EAM (force field) gives Ni3Co (P6_3/mmc, no. 194) a ΔE relative to Cmmm of 10.34 meV atom⁻¹.